Calculated properties

Within HSE, Ge$_3$C (Imm2, orthorhombic) is found to have a DOS within ~0.2 eV of E$_F$ of 0.108 states/eV per atom.